DFT results

We ran PBEsol+DMFT on Ba1 Nb1 O8 P2 [C2/m] (+0.75% [100] uniaxial strain) and found that its largest paramagnetic-state d-shell local moment at long times is 0.934 μB and its maximum short-time (τ = 0) d-shell moment is 1.488 μB.